Calculations on neutral V_Al in AlCu3Te4 in I-42m, no. 121 (periodic cell with 32 atoms) with r²SCAN yield a D(E) averaged from about 0.4 eV below to about 0.4 eV above E_F of 0.633 states/eV per atom.
With rSCAN, we obtain for AlGaMgS3Se in Cm, no. 8 a photon energy at which the absorption coefficient reaches 10 μm⁻¹ of 3.819 eV, a R(589 nm) of 17.21 %, an optical constant n at 589 nm of 2.418, an optical constant k at λ = 589 nm of 0.000, an optical constant n at 193 nm of 2.757 and an optical constant k at λ = 193 nm of 1.613.
Calculations on Zr_V in V2Ag2MgBaO8 in P-3, no. 147 (25% Zr substitution) with r²SCAN yield a unit cell dimension c of 7.236 Å, a mean distance between the dopant and its 4 nearest neighbours of 1.966 Å and a relative variation of the volume per atom of 2.444 %.
Calculations on Sn3Pd2Cu6 in C2/m, no. 12 with r²SCAN yield a cell volume per atom of 14.8 Å3/atom.
Calculations on the (001) surface of MnTa2 in I4/mmm, no. 139 (9.7 Å thick film) with MACE-MPA-0 (machine-learned potential) yield a γ_surf of 2.53 J/m^2.
Calculations on Ir substituting for Pt in L12 PtNi3 in Pm-3m (1 in 8) with PBEsol+DMFT yield a largest local d moment surviving at long times in the paramagnet of 0.314 μB and a max. d-shell μ_inst of 1.059 μB.
With SevenNet-0 (machine-learned potential), we obtain for CsSr2O6I in R3 a cell volume per atom of 18.4 Å3/atom.
Calculations on rhombohedral Sb2Te3 in R-3m with optB88-vdW yield a theoretical occupied-unoccupied gap of 0.130 eV.
With r²SCAN, we obtain for the (110) surface of GaRu2W in P4/mmm, no. 123 (8.4 Å thick film) a D(E) averaged from about 0.2 eV below to about 0.2 eV above E_F of 0.689 states/eV per atom.
With MS1, we obtain for Bi_Ti (site 2 of 2) in titanium trialuminide in I4/mmm, no. 139 (12.5% Bi substitution) a D(E) averaged from about 0.4 eV below to about 0.4 eV above E_F of 0.371 states/eV per atom.
With HSE, we obtain for neutral N_i in Al3Ga2N5 in R3m, no. 160 (supercell size: 40 atoms, reference: pure elements) (remark: doubtful: it includes the strain energy of another functional's geometry) a defect formation enthalpy ΔH_f of 4.88 eV.
With HSE, we obtain for neutral Sb_Se (site 2 of 2) in SnLa4SbSe2 in P2/m, no. 10 (periodic cell with 32 atoms) a D(E) averaged from about 0.4 eV below to about 0.4 eV above E_F of 0.239 states/eV per atom.
Calculations on In_Sn in SnCu2MgTe4 in I-42m, no. 121 (on 1 of 4 sublattice sites) with GGA-PBEsol yield a substitution energy of -0.26 eV.
Calculations on Sb6S4Te5 in C2/m with LDA yield a hole effective mass (harmonic mean over directions) of 0.432 m₀.
With r2SCAN+SOC, we obtain for the (11-20) surface of AgPtRu2 in R3m, no. 160 (6.8 Å thick film) a work function Φ of 4.51 eV.
Calculations on the (10-10) surface of CuAu2Sr in R-3m, no. 166 (10.2 Å thick film) with HISS yield a D(E) averaged from about 0.2 eV below to about 0.2 eV above E_F of 0.273 states/eV per atom.
Calculations on a neutral Ca-on-Ag antisite in Ca3Ag2Zn7 in C2/m (36-atom cell) with HSE yield a D(E) averaged from about 0.4 eV below to about 0.4 eV above E_F of 0.377 states/eV per atom.
With GGA-PBEsol, we obtain for In3GaP2Sb2 in R3m a formation energy per atom of -0.13 eV atom⁻¹.
With mBEEF, we obtain for the (110) surface of NiZrHf2 in P4/mmm, no. 123 (8.9 Å thick film) a D(E) averaged from about 0.2 eV below to about 0.2 eV above E_F of 0.960 states/eV per atom.
Calculations on the (110) surface of hafnium zirconate in I41/amd, no. 141 (3.6 Å thick film) with r²SCAN yield an electron affinity of 2.13 eV.
Calculations on an atomically thin sheet of Ti3ZrSe8 with HSE yield an E_vac − E_VBM of 5.62 eV.
Calculations on the (110) surface of Co4Pt in I4/m (4.0 Å film) with HSE (remark: doubtful: it includes the strain energy of another functional's geometry) yield a γ_surf of 1.93 J/m^2.
With HSE, we obtain for Zn_Ga in GaRbH2 in Pnma, no. 62 (on 1 of 16 sublattice sites) a theoretical largest energy gap near the Fermi level of 1.588 eV and a theoretical occupied-unoccupied gap of 0.000 eV.
Calculations on the (100) surface of Cd5OS4 in I-4m2 (8.1 Å film) with optPBE-vdW (remark: doubtful: the cells may differ in a second way, such as a distortion that only some of them made, so their differences needn't come from the stated change) yield a theoretical band gap of 1.17 eV.
With GGA-PBEsol, we obtain for LaPdZnGa2 in I-4m2 (remark: without LO-TO splitting) a highest phonon wavenumber at q = 0 (without LO–TO splitting) of 214 cm⁻¹.
With r²SCAN, we obtain for the (010) surface of Al4Mg2Sr3 in C2/m, no. 12 (9.6 Å thick film) a work function Φ of 3.25 eV.
With GGA-PBEsol, we obtain for Cd_Sc in NiAs-type scandium monotelluride (on 1 of 24 sublattice sites) a D(E) averaged from about 0.4 eV below to about 0.4 eV above E_F of 0.755 states/eV per atom.
With HISS, we obtain for an atomically thin sheet of Pt3MnO8 an E_vac − E_VBM of 9.38 eV.
Calculations on Pb4SSe2Te in R3m, no. 160 with HSE yield a theoretical largest energy gap near the Fermi level of 0.898 eV and a theoretical occupied-unoccupied gap of 0.898 eV.
Calculations on Ag_Cu in stannite SnHgCu2Se4 in I-42m, no. 121 (on 1 of 8 sublattice sites) with r²SCAN yield an a-axis lattice constant of 5.902 Å, a unit cell dimension c of 11.53 Å, a mean distance between the dopant and its 4 nearest neighbours of 2.614 Å and a relative variation of the volume per atom of 1.660 %.
Calculations on the (100) surface of Ir2SrSi2 in I4/mmm, no. 139 (16.4 Å thick film) with HSE (remark: doubtful: it includes the strain energy of another functional's geometry) yield a γ_surf of 1.79 J/m^2.
Calculations on the (11-20) surface of Sc2O in P-3m1, no. 164 (8.0 Å thick film) with HSE yield a D(E) averaged from about 0.2 eV below to about 0.2 eV above E_F of 0.522 states/eV per atom.